DFT results

r2SCAN gives CaSrGe (No. 62) a density of 3.63 g/cm³, an energy above competing phases of -32 meV/atom and a cohesive energy of 3.31 eV/atom.
r2SCAN predicts that H₂B₂P₂O₉ (No. 5) has a density of 2.53 g/cm³ and a cohesive energy of 5.45 eV/atom.
r2SCAN predicts that ZnSr₃Si₂O₈ (No. 15) has a density of 4.73 g/cm³ and a cohesive energy of 5.81 eV/atom.
r2SCAN+rVV10 predicts that RbZnPO₄ (rubidium zinc phosphate) (No. 4) has a density of 3.92 g/cm³, an energy above competing phases of -65 meV/atom and a cohesive energy of 4.84 eV/atom.